According to LDA, GeC (R-3m) (on the lattice of SiC) has a mean distance to the nearest neighbour of 1.716 Å and a mean distance from the Ge site to its 3 nearest neighbours of 1.910 Å.

At the HSEsol level, TiSn3O8 (Immm) (-3% uniaxial strain along [100]) shows a calculated smallest direct gap of 3.494 eV.

At the GGA-PBE level, zinc-blende ScN (F-43m) shows a shear modulus (Hill average) of 45.07 GPa, a Young's modulus (Hill average) of 122.1 GPa, an energy relative to the rocksalt structure of 303.2 meV/atom, a Poisson's ratio (Hill average) of 0.355 and a longitudinal speed of sound in a polycrystal of 7.752 km/s.

At the AM05 level, ZrTi5N6 (C2/m) shows a calculated band gap of 0.00 eV.